DFT results

Formula & Symmetry & System & Theory & Remark & ²⁷Al principal hyperfine constant A$_{ii}$ (smallest in magnitude) [MHz] & Intermediate-magnitude principal component of A(²⁷Al) [MHz] & Largest-magnitude principal component of A(²⁷Al) [MHz] \\
\hline
wurtzite AlN & #186 & $\mathrm{O_{N}}$-$\mathrm{O_{N}}$ pair, charge +1, spin 1/2, about Cs symmetry, nucleus: Al with 4 N at 1.88 to 1.90 Å, 3.12 Å from the atom with the most spin & HSE06 & this charge is never the stable one; the isotropic part lacks core polarization & 23.7 & 23.7 & 28.2 \\
sapphire (Al$_2$O$_3$) & - & $\mathrm{Zn_{Al}}$-$\mathrm{H_{i}}$ pair, charge +2, spin 1, about C1 symmetry, nucleus: Al with 6 O at 1.82 to 2.00 Å, 3.25 Å from the atom with the most spin & HSE06 & the isotropic part lacks core polarization & -11.7 & -13.2 & -13.8 \\